amorphous indium gallium zinc oxide with an atomic ratio of In:Ga:Zn = 5:1:3, In atom (bonded to 6 O; 3.67 Å from the defect) at interstitial H (charge -1; as H on metal; nearest metals Zn at 1.7 Å, In at 1.9 Å, In at 2.9 Å, Zn at 3.1 Å and In at 3.5 Å) by DFT (r2SCAN) (remark: not checked against measurements; a learned potential made the glass; usually not the lowest form at this charge; includes a lasting rearrangement of the glass; without the cell's charged background, about 0.2 eV higher per unit of positive charge; with the core hole its sign may differ) -> In 1s XPS binding energy shift (initial-state approximation) referenced to the mean of all In sites in the defect-free film -0.09 eV, initial-state In 1s core-level shift (CLS) from the same atom's binding energy in the pristine structure 0.12 eV
AlCu (C2/m), V_Al center, Al 4i site having Cu as its 1NN at 2.50 Å, cell setting with β = 125° by r2SCAN + defect scattering theory (remark: not checked against measurements) -> Δρ0,avg/c in the dilute limit 9.39 μΩ cm per at.%, Δρ0,a/c in the dilute limit 10.4 μΩ cm per at.%, dρ_0,b/dc (c → 0) 8.85 μΩ cm per at.%, out-of-plane (c-axis) residual resistivity per at.%, dilute limit 8.30 μΩ cm per at.%
an O vacancy in amorphous In-Ga-Zn oxide (In:Ga:Zn = 3:1:1), 168-atom sample no. 1 by HSE06 (relaxed in HSE06) + transition-state theory with r2SCAN prefactors (remark: a learned potential made the glass; not checked against measurements) -> log₁₀(D / cm² s⁻¹) in charge state +2 at 100 °C -19.5, log₁₀(D / cm² s⁻¹) in charge state +2 at 200 °C -15.5, log₁₀(D / cm² s⁻¹) in charge state +2 at 300 °C -12.9, log₁₀(D / cm² s⁻¹) in charge state +2 at 400 °C -11.1
theta-alumina, V_O center, charge +1, spin 1/2, on the O site with 3 Al at a mean 1.83 Å, about Cs symmetry, nucleus: Al with 3 O at 1.74 to 1.77 Å, with the most spin by hybrid DFT (HSE06) (remark: this charge is never the stable one) -> ²⁷Al quadrupolar coupling constant 10.7 MHz, EFG asymmetry parameter η 0.43, spin density integrated over the atom's Voronoi cell 0.423 electrons, s-orbital spin population in the atom's PAW sphere 0.049 electrons, site-projected net spin of p character (PAW sphere) 0.067 electrons, d-orbital spin population in the atom's PAW sphere 0.011 electrons
NH3-mediated Si–O bond cleavage of Si(OH)3-OH in water, microsolvated by 3 extra waters, 1 mol/L etchant, associative route by PBE0-D3(BJ)/SMD//B3LYP-D4 (remark: this method missed its lab check) -> Gibbs energy of activation at 25 °C taken as the largest increase from the reactants or any preceding minimum 103.5 kJ mol⁻¹, log₁₀(k_TST/s⁻¹) per bond (25 °C, [etchant] = 1 M) -5.3
bare CoSi2(111), ending in a Si-Co-Si trilayer, C atom (in CF; bonded to F, and to 2 Si and 2 Co of the surface) of reacted CF2 (split into CF (on Co and Si) and F (on Si)), coverage 0.91 per nm² by RPBE ΔSCF on r2SCAN+rVV10 geometries (remark: not checked against measurements; other products may be lower) -> shift in C 1s core ionisation energy (binding energy plus adsorbate-free surface work function) relative to carbon attached to 2 F in CF2 gas -8.13 eV
Hf0.5Zr0.5O2:La,Ti (antipolar Pbca, La = 6.25% of cations, Ti = 3.12% of cations, compensating V_O = 1.56% of O sites), zero external stress, random alloy modelled by one Zr15Hf14La2TiO63 SQS by r2SCAN+rVV10 -> effective CN of La 6.6, mean La bond length 2.389 Å, effective CN of Hf 6.7, mean Hf bond length 2.129 Å, effective CN of Zr 6.7, mean Zr bond length 2.148 Å
Ni5Al3 (Cmmm), off-center N on Ni's site, the 4h Ni site, with the a axis shorter than b by RPBE + defect scattering theory (remark: not checked against measurements) -> Δρ0,avg/c in the dilute limit 35.9 μΩ cm per at.%
AlF* and CH3CH(CH2)CH3* formation from Al(CH3CH(CH2)CH3)F* on the CoAl(110) surface terminated by aluminum and cobalt by rev-vdW-DF2 -> d(Al–C) at the transition state for the bond being cleaved 2.43 Å, abs(ν_imag) at the TS, rigid slab 88 1/cm, Bader charge on the adsorbate in the transition state (net) 0.47 e, change in forward activation energy on including zero-point energy -0.03 eV
gaseous dmbd⁺, doublet, cation of: 2,3-dimethyl-1,3-butadiene by ωB97X-D3(BJ) -> Hirshfeld charge q(CH2) per group 0.28 e, Hirshfeld charge on each C atom that bears no H 0.07 e, Hirshfeld charge q(CH3) per group 0.16 e, Hirshfeld spin density on each CH2 group 0.43, Hirshfeld spin population on each C atom that bears no H 0.05, Hirshfeld spin density on each CH3 group 0.02
*CH3C(CH)CH → *CH3C(C)CH + *H on Mo3Si(110) (Si-terminated) by harmonic transition-state theory on r2SCAN+rVV10//rev-vdW-DF2 (remark: the same calculation in rev-vdW-DF2 missed its lab check on barriers) -> lg(k_fwd/s⁻¹) at 200 °C 5.0, lg(k_fwd/s⁻¹) at 300 °C 6.3, lg(k_fwd/s⁻¹) at 400 °C 7.3, 300 °C reverse rate constant per site at unit coverages, log10(k/s⁻¹) 9.0
the gas-phase reaction BCpMe2 → BMe2 + Cp by ωB97M(2)//PBE0-D3(BJ) (remark: not checked against measurements) -> bond dissociation energy at 298 K (as an enthalpy) 367.9 kJ mol⁻¹
aqueous [Hf(HPO4)(H2PO4)(OH)(H2O)3] complex, pentagonal bipyramidal, singlet, ligand bound by 3 phosphoryl O, protonated at phosphoryl O ×3; ligand, in any protonation state: phosphate by B3LYP-D4/C-PCM with no outer waters -> r(O–H) for the most positive H 0.973 Å, zero-point vibrational energy 402.8 kJ mol⁻¹, hafnium coordination number (CN) 7
reaction Ru(chd)(CO)2* → Ru(CO)2* + chd* on Ru/Si-terminated CsCl-type RuSi(110), chd: 1,3-cyclohexadiene by r2SCAN+rVV10//rev-vdW-DF2 (remark: this method puts whole depositions too far uphill) -> reaction energy at infinite separation of the adsorbed species 0.10 eV
aqueous [Sc(HPO4)(H2O)5]⁺ ion, pentagonal bipyramidal, singlet, ligand bound by 2 phosphoryl O, protonated at phosphoryl O; ligand, in any protonation state: phosphate by B3LYP-D4/C-PCM with no outer waters -> r(O–H) for the most positive H 0.971 Å, zero-point vibrational energy 394.5 kJ mol⁻¹, scandium coordination number (CN) 7
gaseous InMeI, name: iodo(methyl)indium by B2GP-PLYP-D3(BJ)//ωB97X-D3(BJ) (remark: not checked against measurements) -> vertical IP 7.50 eV, AIE 6.62 eV, EA_ad 2.22 eV
HfZrO4 (Pc), F on O's site next to a vacancy of O, polar orthorhombic phase, Hf and Zr in alternate (001) planes, charge 0, spin 1/2, on the O site with 2 Hf and 1 Zr at a mean 2.11 Å and the O site with 2 Hf and 2 Zr at a mean 2.19 Å, about C1 symmetry, nucleus: O with 2 Hf at 2.03 to 2.17 Å and 1 Zr at 2.09 Å, 3.58 Å from the atom with the most spin by PBEsol on HSE06 geometries -> isotropic ¹⁷O hyperfine constant A_iso -14.5 MHz, anisotropic ¹⁷O hyperfine coupling constant b (A∥ = a + 2b) -3.16 MHz, electric quadrupole interaction constant eQV_zz/h of O-17 1.51 MHz, spin density integrated over the atom's Voronoi cell 0.049 electrons
cyclo[CCCH2CH2CHCHCH2CH]* + O* → cyclo[CCCH2CHCHCHCH2CH]* + OH* on Rh(211) by r2SCAN+rVV10//rev-vdW-DF2 (remark: not checked against measurements; the slab's lower magnetic state isn't used) -> reaction energy at infinite separation of the adsorbed species -0.23 eV
cleavage of the BiF4–F bond in gas-phase BiF5 by r2SCAN-D4//ωB97X-D3(BJ) (remark: not checked against measurements) -> bond dissociation energy (BDE) at 0 K 2.53 eV
isolated system of one neutral chlorine atom and one neutral arsenic atom, spin-polarized (unrestricted), lowest state found by scalar-relativistic r2SCAN -> net number of unpaired electrons at 0.5 Å 4, net number of unpaired electrons at 0.6 Å 2, net number of unpaired electrons at 0.7 Å 2, net number of unpaired electrons at 0.8 Å 2, net number of unpaired electrons at 0.9 Å 2, net number of unpaired electrons at 1 Å 2
gas-phase dissociative ionization e⁻ + BCl2(NMe3) → BCl2 + NMe3⁺ + 2 e⁻ by PBE0-D3(BJ)//ωB97X-D3(BJ) (remark: not checked against measurements) -> Eth (thermochemical, 0 K) 9.02 eV
gaseous SiBr3I⁻, doublet, anion of: tribromoiodosilane by ωB97X-D3(BJ) -> ZPE correction 0.103 eV, lowest harmonic vibrational wavenumber 48 1/cm, highest harmonic vibrational frequency 407 1/cm
cleavage of the WF2–Cl bond in gas-phase WF2Cl by r2SCAN-D4//ωB97X-D3(BJ) (remark: not checked against measurements; a ground state's spin is unsure) -> bond dissociation energy (BDE) at 0 K 4.45 eV
interstitial O in amorphous In-Ga-Zn oxide (In:Ga:Zn = 10:1:1), at a site where it rests at charge 0 as a peroxide ion, with O bonded to In at 2.12 Å, Ga at 2.15 Å, and O bonded to In at 2.17 Å, In at 2.18 Å by HISS (remark: a learned potential made the glass; not checked against measurements, and a related check on crystals missed; a single hole may be bound too weakly; one site in one model; a lower form of another sort isn't counted) -> effective electron correlation energy (U) -0.54 eV
FeSi-type GaPd, cell and coordinates from the r²SCAN meta-GGA by r2SCAN + Boltzmann transport with a constant mean free path (remark: not checked against measurements) -> transverse orbital magnetoresistance ratio averaged over three axes for field times mean free path of 100 T nm 1.7 %, transverse orbital magnetoresistance ratio averaged over three axes for field times mean free path of 1000 T nm 64 %, longitudinal orbital magnetoresistance Δρ/ρ at Bℓ = 100 T nm, averaged over three axes 0.68 %, longitudinal orbital magnetoresistance Δρ/ρ at Bℓ = 1000 T nm, averaged over three axes 16 %
A-lanthanum oxide, Rh_La center by DD-RSH-CAM (remark: less sure for a partly filled d or f shell; r2SCAN misplaces the host's 4f levels; an unsure finite-size correction; the carriers may be the host's own; a charge may not be stable; the host's gap may be too wide) -> (6+/5+) thermodynamic transition level above the valence band edge 1.11 eV, (6+/5+) thermodynamic transition level below the conduction band edge 5.18 eV
amorphous InGaZnO4 (cooled at 270 K/ps), H atom (neighbours Ga at 1.52 Å (which has 3 O); nearest O at 2.22 and 2.57 Å) at interstitial H (charge -1; as H on metal; nearest metals Ga at 1.5 Å, Zn at 2.5 Å, In at 2.6 Å, Zn at 2.9 Å and In at 3.3 Å) by LAK on r2SCAN geometries (remark: such values missed their lab check, which had only other elements; a learned potential made the glass; usually not the lowest form at this charge) -> C_Q (e²qQ/h) of ²H 0.087 MHz, EFG asymmetry parameter η 0.07
dissociation of adsorbed SiHN(CH3)2 into SiN(CH3)2* and H* on Si-terminated C54 TiSi2(111) by harmonic transition-state theory on RPBE//rev-vdW-DF2 -> lg(k_fwd/s⁻¹) at 200 °C 6.9, lg(k_fwd/s⁻¹) at 300 °C 7.9, lg(k_fwd/s⁻¹) at 400 °C 8.7, 300 °C reverse rate constant per site at unit coverages, log10(k/s⁻¹) 10.6
amorphous SiO2 with 4.1 OH per nm², reaction O-[C6H15Si]* + Hf(NMe2)4 → O-Hf(NMe2)3* + [C6H15Si]NMe2 (Hf(NMe2)4 = tetrakis(dimethylamido)hafnium) at a full inhibitor layer of butyl(dimethylamino)dimethylsilane (bound by SiMe2(nBu)(NMe2) + H* → SiC6H15* + C2H7N; 2.1 per nm²), 1.45 nm² cell, gas at 10 Pa by transition-state theory on HSE06-D3(BJ)//r2SCAN+rVV10 (remark: not checked against measurements; from a constrained structure, not a true saddle; one patch of a glass that a learned potential made; the separated products may be too high; the slab has a lower form; the true top may be higher; with estimated vibrations) -> log10(net TOF / s⁻¹) at 150 °C, without competing reactions -19.9, log10(net TOF / s⁻¹) at 250 °C, without competing reactions -17.1, log10(net TOF / s⁻¹) at 350 °C, without competing reactions -15.2
beta-silicon nitride, (H_i–O_i) defect complex, charge 0, spin 1/2, about C1 symmetry, nucleus: O with 1 H at 0.97 Å, part of the defect and with the most spin by hybrid DFT (HSE06) (remark: this charge is never the stable one) -> site-projected net spin of p character (PAW sphere) 0.542 electrons
bare TiN(100), bis(ethylcyclopentadienyl)ruthenium adsorbed on a full inhibitor layer of butylamine (bound by BuNH2 → C4H10N* + ½ H2; 5.6 per nm²), less one molecule per cell,, 1.78 nm² cell by rev-vdW-DF2//r2SCAN+rVV10 (remark: not checked against measurements) -> E_ads of the molecule (negative = bound) -0.78 eV
free-standing graphene sheet with a six-atom vacancy (one ring), N substituted at its 6 edge sites and one CH4 molecule on top by rev-vdW-DF2 on r2SCAN+rVV10 geometries (remark: r2SCAN+rVV10 missed its lab check on the few such cases measured; the molecule can also react with the sheet; partly strain, at r2SCAN+rVV10's lattice constant) -> energy of the penetration transition state with respect to the free gas 1.28 eV, permeation barrier from the physisorbed state 1.46 eV